an O vacancy near the interface of orthorhombic Hf0.5Zr0.5O2(100) on amorphous SiO2, 1.9 Å into the amorphous SiO2 from interface 1, at a site bonded to 2 Si by HSE06 hybrid DFT (remark: one site in one model; shallow levels aren't counted; the defect moves or rebonds away from this site; a nearby site is lower; a lower state of another sort isn't counted) => stable charge with the Fermi level at the VBM of orthorhombic Hf0.5Zr0.5O2 2 e, stable charge with the Fermi level at the CBM of orthorhombic Hf0.5Zr0.5O2 0.00 e